Calculated properties

## Pb₇O₇BBr₃ [C2/c, No. 15]
r²SCAN results
lattice constant a: 16.481 Å
b-axis length: 8.952 Å
unit cell dimension c: 21.544 Å
β angle: 98.19 °